Calculated properties

compound & space group & case & theory & remark & result \\
\hline
alpha-quartz SiO2 & P3221 & S on O's site next to Sn on Si's site, charge +3, spin 1/2, about C1 symmetry, nucleus: Sn with 3 O at 1.91 to 2.24 Å and 1 Si at 2.62 Å, part of the defect, 3.54 Å from the atom with the most spin & HSE06 & the isotropic part lacks core polarization & smallest-magnitude ¹¹⁹Sn A-tensor principal component -0.75 MHz; principal ¹¹⁹Sn hyperfine coupling constant of intermediate magnitude -1.17 MHz; largest-magnitude ¹¹⁹Sn A-tensor principal component -6.39 MHz \\
(0001)-oriented β-Si3N4 with surface concentrations of 6.0 × 10¹⁴ OH/cm² and 6.0 × 10¹⁴ NH/cm² & - & C atom (in C16H40N4Ta, which has no bond to the surface; bonded to N and 3 C) of reacted Ta(NtBu)(NEt2)3 (turned into C16H40N4Ta (with H from the slab, with no bond to the surface)), surface coverage 0.67 nm⁻² & PBEsol ΔSCF on r2SCAN+rVV10 geometries & its lab check passed, but had no case like this; the surface is metastable, as it has a lower form; other products may be lower & C 1s binding energy (referenced to the vacuum level of the adsorbate-free surface, calibrated to one measured line) 292.04 eV \\
SrZrO3 perovskite (2 Y_Zr + 1 O vacancy per 8 f.u.) & - & 0 K clamped monodomain response, lowest-energy atomic arrangement found, zero-stress geometry in Pm, axes apc ≤ bpc ≤ cpc & PBEsol & the same calculation in r2SCAN+rVV10 missed its lab check; the cell is polar, so this may be a frozen ferroelectric's response & orientationally averaged static dielectric constant 35.1; static dielectric constant ε0 in the a direction 44.8; εb(0) 29.4; εc(0) 31.1 \\
bcc-Mo Σ11[1-10](113) STGB with Mn impurities & - & with 1.01 solute atoms per square nanometre & RPBE & the same calculation in r2SCAN missed its lab check & min. E_seg, E(most stable segregation site) − E(most stable site in bulk Mo) -0.89 eV \\
cubic yttrium oxide & - & bismuth at the yttrium position (Bi_Y), energetically preferred configuration in each charge state & r2SCAN & not checked against measurements & lowest principal value of the elastic dipole tensor for q = +2, EF = E_VBM (positive = expansive) -2.5 eV; second-largest principal value of the elastic dipole tensor Pij at q = +2 with the Fermi level at the valence band edge (positive sign for expansion) -2.5 eV; maximum principal elastic dipole, charge +2, EF − E_VBM = 0 (positive for expansion) -0.4 eV \\
zircon (ZrSiO4) & - & ruthenium at the zirconium position (Ru_Zr) & r2SCAN & this charge state isn't settled & net atomic charge of Ru from Bader analysis, defect charge state 0 2.06 e; net atomic charge of Ru from Bader analysis, defect charge state -2 1.24 e \\
magnesium oxide & Fm-3m & palladium at the magnesium position (Pd_Mg), charge q = 0, 2S = 2, n_def = 1×10²⁰ cm⁻³ & HSE06 (partly with r2SCAN force constants) + T-matrix and Boltzmann transport & the same calculation in r2SCAN missed its lab check; leaves out scattering by the defect's spin or reorientation & average rate of phonon scattering by defects at 2 THz from bond-stiffness changes alone 0.11 ns⁻¹; average rate of phonon scattering by defects at 3 THz from bond-stiffness changes alone 0.53 ns⁻¹; average rate of phonon scattering by defects at 4 THz from bond-stiffness changes alone 1.7 ns⁻¹; average rate of phonon scattering by defects at 6 THz from bond-stiffness changes alone 7.7 ns⁻¹; average rate of phonon scattering by defects at 8 THz from bond-stiffness changes alone 26 ns⁻¹; average rate of phonon scattering by defects at 12 THz from bond-stiffness changes alone 100 ns⁻¹ \\
amorphous mixed oxide of indium, gallium and zinc in the atomic proportions 4:1:1 & - & In atom (with a share of the trapped electrons; neighbours O at 2.05, 2.18 and 2.24 Å; nearest metal In at 2.69 Å; 2.12 Å from the defect) at an O vacancy holding one H (charge -1; as H on metal; the missing O was bonded to 4 In; nearest metals In at 1.8 Å, In at 2.1 Å, In at 2.5 Å, In at 2.5 Å and Ga at 3.4 Å) & HSE06 on r2SCAN geometries & such values missed their lab check, which had only other elements; a learned potential made the glass; it may ionize in a larger cell; metals trap two of the electrons, and in HSE06 such forms are almost never as stable as charge +1 & quadrupole coupling constant C_Q of ¹¹⁵In -430 MHz; electric-field-gradient (EFG) asymmetry η 0.33 \\